Q: What does MACE-MPA-0 (machine-learned potential) give for O6 Pb2 Sn1 Zr1 [Pmm2]?
A: The lowest zone-centre optic mode frequency (negative when imaginary) is -65.31 1/cm.

Q: What does GW (G₀W₀@PBE) give for Ba2 La1 O6 Ta1 [C2/m]?
A: The computed smallest valence-to-conduction band gap at the same k-point is 5.122 eV.